Computed values

scalar-relativistic Hartree-Fock run on isolated neutral Ba–Re diatomic system, pair energy minus the sum of the isolated-atom energies, lowest state found (remark: not checked against measurements) finished: interaction energy (0.4 Å apart) = 8791.2 eV, interaction energy (0.45 Å apart) = 6101.0 eV, interaction energy (0.5 Å apart) = 4389.6 eV, interaction energy (0.6 Å apart) = 2432.8 eV, interaction energy (0.7 Å apart) = 1406.7 eV, interaction energy (0.8 Å apart) = 841.1 eV
scalar-relativistic ωB97M-V run on an isolated pair of neutral Te and Hf atoms, lowest electronic state found, relative to the separate atoms (remark: not checked against measurements) finished: interaction energy (0.4 Å apart) = 8200.7 eV, interaction energy (0.45 Å apart) = 5643.5 eV, interaction energy (0.5 Å apart) = 4008.2 eV, interaction energy (0.6 Å apart) = 2176.9 eV, interaction energy (0.7 Å apart) = 1244.1 eV, interaction energy (0.8 Å apart) = 733.4 eV
scalar-relativistic MP2 run on isolated neutral N–Ba diatomic system, pair energy minus the sum of the isolated-atom energies, lowest state found (remark: not checked against measurements) finished: interaction energy (1.2 Å apart) = 22.45 eV, interaction energy (1.3 Å apart) = 12.23 eV, interaction energy (1.4 Å apart) = 6.075 eV, interaction energy (1.5 Å apart) = 2.385 eV, interaction energy (1.6 Å apart) = 0.198 eV, interaction energy (1.8 Å apart) = -1.814 eV
scalar-relativistic LDA run on isolated neutral Fe–Rb diatomic system, pair energy minus the sum of the isolated-atom energies, lowest state found (remark: not checked against measurements) finished: interaction energy (2 Å apart) = 0.112 eV, interaction energy (2.2 Å apart) = -0.595 eV, interaction energy (2.4 Å apart) = -0.985 eV, interaction energy (2.6 Å apart) = -1.204 eV
scalar-relativistic CCSD(T) run on isolated neutral Pd–Os diatomic system, pair energy minus the sum of the isolated-atom energies, lowest state found (remark: not checked against measurements) finished: interaction energy (0.4 Å apart) = 7853.6 eV, interaction energy (1 Å apart) = 248.7 eV
scalar-relativistic ωB97M-V run on an isolated pair of neutral Ir and Pt atoms, lowest electronic state found, relative to the separate atoms (remark: not checked against measurements; lacks spin-orbit coupling, which matters here) finished: interaction energy (1.1 Å apart) = 194.2 eV, interaction energy (1.2 Å apart) = 119.3 eV, interaction energy (1.3 Å apart) = 73.48 eV, interaction energy (1.4 Å apart) = 44.97 eV, interaction energy (1.5 Å apart) = 26.81 eV, interaction energy (1.6 Å apart) = 15.28 eV
scalar-relativistic ωB97M-V run on isolated neutral Rb–In diatomic system, pair energy minus the sum of the isolated-atom energies, lowest state found (remark: not checked against measurements) finished: interaction energy (1.3 Å apart) = 66.91 eV, interaction energy (1.4 Å apart) = 46.65 eV, interaction energy (1.5 Å apart) = 32.80 eV, interaction energy (1.6 Å apart) = 23.22 eV, interaction energy (1.8 Å apart) = 11.86 eV, interaction energy (2 Å apart) = 6.140 eV
scalar-relativistic Hartree-Fock run on isolated neutral As–Re diatomic system, pair energy minus the sum of the isolated-atom energies, lowest state found (remark: not checked against measurements; lacks spin-orbit coupling, which matters here) finished: interaction energy (1 Å apart) = 195.4 eV, interaction energy (1.1 Å apart) = 126.0 eV, interaction energy (1.2 Å apart) = 82.71 eV, interaction energy (1.3 Å apart) = 54.50 eV, interaction energy (1.4 Å apart) = 35.61 eV, interaction energy (1.5 Å apart) = 22.75 eV
scalar-relativistic LDA run on isolated neutral Sc–Cr diatomic system, pair energy minus the sum of the isolated-atom energies, lowest state found (remark: not checked against measurements) finished: interaction energy (1.8 Å apart) = -2.343 eV, interaction energy (2 Å apart) = -2.232 eV
scalar-relativistic PBE0 run on isolated neutral Cu–Sn diatomic system, pair energy minus the sum of the isolated-atom energies, lowest state found (remark: not checked against measurements) finished: interaction energy (1.3 Å apart) = 38.93 eV, interaction energy (1.4 Å apart) = 24.31 eV, interaction energy (1.5 Å apart) = 15.04 eV, interaction energy (1.6 Å apart) = 9.074 eV, interaction energy (1.8 Å apart) = 2.338 eV, interaction energy (2 Å apart) = -0.512 eV
scalar-relativistic PBE0 run on isolated neutral I–Ba diatomic system, pair energy minus the sum of the isolated-atom energies, lowest state found (remark: not checked against measurements) finished: interaction energy (0.35 Å apart) = 10468.7 eV, interaction energy (0.4 Å apart) = 7275.4 eV, interaction energy (0.45 Å apart) = 5209.5 eV, interaction energy (0.5 Å apart) = 3807.7 eV, interaction energy (0.6 Å apart) = 2094.0 eV, interaction energy (0.7 Å apart) = 1269.6 eV
scalar-relativistic Hartree-Fock run on isolated neutral Ca–Br diatomic system, pair energy minus the sum of the isolated-atom energies, lowest state found (remark: not checked against measurements) finished: interaction energy (0.6 Å apart) = 725.8 eV, interaction energy (0.7 Å apart) = 452.5 eV, interaction energy (0.8 Å apart) = 298.0 eV, interaction energy (0.9 Å apart) = 199.6 eV, interaction energy (1 Å apart) = 133.5 eV, interaction energy (1.1 Å apart) = 90.59 eV
scalar-relativistic MP2 run on isolated neutral Mn–Tc diatomic system, pair energy minus the sum of the isolated-atom energies, lowest state found (remark: not checked against measurements; far from CCSD(T), as second order isn't enough) finished: interaction energy (1.3 Å apart) = 10.73 eV
scalar-relativistic CCSD(T) run on isolated neutral Cu–Sr diatomic system, pair energy minus the sum of the isolated-atom energies, lowest state found (remark: not checked against measurements) finished: interaction energy (2 Å apart) = 1.103 eV, interaction energy (2.2 Å apart) = -0.145 eV, interaction energy (2.4 Å apart) = -0.811 eV
scalar-relativistic ωB97M-V run on isolated neutral N–Sr diatomic system, pair energy minus the sum of the isolated-atom energies, lowest state found (remark: not checked against measurements) finished: interaction energy (0.15 Å apart) = 8889.2 eV, interaction energy (0.2 Å apart) = 5171.8 eV, interaction energy (0.25 Å apart) = 3351.4 eV, interaction energy (0.3 Å apart) = 2234.4 eV, interaction energy (0.35 Å apart) = 1529.0 eV, interaction energy (0.4 Å apart) = 1077.6 eV
scalar-relativistic MP2 run on isolated neutral Sc–Hf diatomic system, pair energy minus the sum of the isolated-atom energies, lowest state found (remark: not checked against measurements; lacks spin-orbit coupling, which matters here) finished: interaction energy (1.1 Å apart) = 84.33 eV, interaction energy (1.2 Å apart) = 53.94 eV, interaction energy (1.3 Å apart) = 34.21 eV, interaction energy (2.2 Å apart) = -0.269 eV
scalar-relativistic CCSD(T) run on isolated neutral Na–Ag diatomic system, pair energy minus the sum of the isolated-atom energies, lowest state found (remark: not checked against measurements) finished: interaction energy (0.5 Å apart) = 1011.6 eV, interaction energy (0.6 Å apart) = 571.4 eV, interaction energy (0.7 Å apart) = 342.3 eV, interaction energy (0.8 Å apart) = 214.5 eV, interaction energy (0.9 Å apart) = 138.6 eV, interaction energy (1 Å apart) = 90.72 eV
scalar-relativistic LDA run on isolated neutral He–Pd diatomic system, pair energy minus the sum of the isolated-atom energies, lowest state found (remark: not checked against measurements) finished: interaction energy (0.07 Å apart) = 10768.3 eV, interaction energy (0.1 Å apart) = 6254.7 eV, interaction energy (0.125 Å apart) = 4313.1 eV, interaction energy (0.15 Å apart) = 3125.0 eV, interaction energy (0.2 Å apart) = 1835.6 eV, interaction energy (0.25 Å apart) = 1191.4 eV
scalar-relativistic CCSD(T) run on isolated neutral Be–Br diatomic system, pair energy minus the sum of the isolated-atom energies, lowest state found (remark: not checked against measurements) finished: interaction energy (0.1 Å apart) = 9751.2 eV, interaction energy (0.125 Å apart) = 6756.8 eV, interaction energy (0.15 Å apart) = 4883.7 eV, interaction energy (0.2 Å apart) = 2788.7 eV, interaction energy (0.25 Å apart) = 1755.7 eV, interaction energy (0.3 Å apart) = 1195.3 eV
scalar-relativistic MP2 run on isolated neutral Ge–Ir diatomic system, pair energy minus the sum of the isolated-atom energies, lowest state found (remark: not checked against measurements; lacks spin-orbit coupling, which matters here) finished: interaction energy (1 Å apart) = 188.3 eV, interaction energy (1.1 Å apart) = 116.9 eV, interaction energy (1.2 Å apart) = 71.26 eV, interaction energy (1.3 Å apart) = 42.60 eV, interaction energy (1.4 Å apart) = 24.35 eV, interaction energy (1.5 Å apart) = 12.69 eV
scalar-relativistic ωB97M-V run on pair of neutral Cl atoms in vacuum, pair energy minus the sum of the isolated-atom energies, lowest state found (remark: not checked against measurements) finished: interaction energy (0.45 Å apart) = 939.9 eV, interaction energy (0.5 Å apart) = 704.5 eV, interaction energy (0.6 Å apart) = 427.3 eV, interaction energy (0.7 Å apart) = 280.1 eV, interaction energy (0.8 Å apart) = 189.0 eV, interaction energy (0.9 Å apart) = 123.6 eV
scalar-relativistic Hartree-Fock run on isolated neutral Kr–Hg diatomic system, pair energy minus the sum of the isolated-atom energies, lowest state found (remark: not checked against measurements) finished: interaction energy (0.35 Å apart) = 9843.1 eV, interaction energy (0.4 Å apart) = 6800.9 eV, interaction energy (0.45 Å apart) = 4797.2 eV, interaction energy (0.5 Å apart) = 3411.7 eV, interaction energy (0.6 Å apart) = 1834.9 eV, interaction energy (0.7 Å apart) = 1072.5 eV
scalar-relativistic r2SCAN run on an isolated pair of neutral H and Au atoms, lowest electronic state found, relative to the separate atoms (remark: not checked against measurements) finished: interaction energy (0.07 Å apart) = 8519.8 eV, interaction energy (0.1 Å apart) = 4845.1 eV, interaction energy (0.125 Å apart) = 3307.3 eV, interaction energy (0.15 Å apart) = 2358.0 eV, interaction energy (0.2 Å apart) = 1306.6 eV, interaction energy (0.25 Å apart) = 798.0 eV
scalar-relativistic PBE0 run on isolated neutral S–Rb diatomic system, pair energy minus the sum of the isolated-atom energies, lowest state found (remark: not checked against measurements) finished: interaction energy (0.2 Å apart) = 10944.6 eV, interaction energy (0.25 Å apart) = 6714.6 eV, interaction energy (0.3 Å apart) = 4371.4 eV, interaction energy (0.35 Å apart) = 3008.6 eV, interaction energy (0.4 Å apart) = 2170.0 eV, interaction energy (0.45 Å apart) = 1601.4 eV
scalar-relativistic r2SCAN run on isolated neutral Rb–I diatomic system, pair energy minus the sum of the isolated-atom energies, lowest state found (remark: not checked against measurements) finished: interaction energy (2.2 Å apart) = 2.066 eV, interaction energy (2.4 Å apart) = -0.828 eV, interaction energy (2.6 Å apart) = -2.392 eV
scalar-relativistic MP2 run on isolated neutral Li–Rh diatomic system, pair energy minus the sum of the isolated-atom energies, lowest state found (remark: not checked against measurements) finished: interaction energy (0.1 Å apart) = 9135.8 eV, interaction energy (0.125 Å apart) = 6290.9 eV, interaction energy (0.15 Å apart) = 4552.5 eV, interaction energy (0.2 Å apart) = 2670.8 eV, interaction energy (0.25 Å apart) = 1732.8 eV, interaction energy (0.3 Å apart) = 1172.6 eV
scalar-relativistic PBE0 run on an isolated pair of neutral Cl and Nb atoms, lowest electronic state found, relative to the separate atoms (remark: not checked against measurements) finished: interaction energy (1.2 Å apart) = 49.26 eV, interaction energy (1.3 Å apart) = 30.90 eV, interaction energy (1.4 Å apart) = 18.78 eV, interaction energy (1.5 Å apart) = 10.70 eV, interaction energy (1.6 Å apart) = 5.294 eV, interaction energy (1.8 Å apart) = -0.874 eV
scalar-relativistic r2SCAN run on isolated neutral Na–Cs diatomic system, pair energy minus the sum of the isolated-atom energies, lowest state found (remark: not checked against measurements) finished: interaction energy (0.2 Å apart) = 10570.5 eV, interaction energy (0.25 Å apart) = 6519.1 eV, interaction energy (0.3 Å apart) = 4338.1 eV, interaction energy (0.4 Å apart) = 2139.9 eV, interaction energy (0.45 Å apart) = 1549.1 eV, interaction energy (0.5 Å apart) = 1150.5 eV
scalar-relativistic PBE0 run on isolated neutral Se–Cd diatomic system, pair energy minus the sum of the isolated-atom energies, lowest state found (remark: not checked against measurements) finished: interaction energy (0.7 Å apart) = 789.9 eV, interaction energy (0.8 Å apart) = 486.4 eV, interaction energy (0.9 Å apart) = 297.5 eV, interaction energy (1 Å apart) = 182.0 eV, interaction energy (1.1 Å apart) = 113.0 eV, interaction energy (1.2 Å apart) = 71.40 eV
scalar-relativistic PBE0 run on isolated neutral N–Ir diatomic system, pair energy minus the sum of the isolated-atom energies, lowest state found (remark: not checked against measurements) finished: interaction energy (0.2 Å apart) = 8445.3 eV, interaction energy (0.25 Å apart) = 5190.6 eV, interaction energy (0.3 Å apart) = 3380.7 eV, interaction energy (0.35 Å apart) = 2264.6 eV, interaction energy (0.4 Å apart) = 1563.8 eV, interaction energy (0.45 Å apart) = 1113.1 eV
scalar-relativistic Hartree-Fock run on isolated neutral In–Tl diatomic system, pair energy minus the sum of the isolated-atom energies, lowest state found (remark: not checked against measurements) finished: interaction energy (0.9 Å apart) = 534.9 eV, interaction energy (1 Å apart) = 343.0 eV, interaction energy (1.1 Å apart) = 225.8 eV
scalar-relativistic MP2 run on an isolated pair of neutral H and Ir atoms, lowest electronic state found, relative to the separate atoms (remark: not checked against measurements; lacks spin-orbit coupling, which matters here) finished: interaction energy (1 Å apart) = 4.467 eV, interaction energy (1.1 Å apart) = 0.783 eV, interaction energy (1.2 Å apart) = -1.347 eV, interaction energy (1.3 Å apart) = -2.506 eV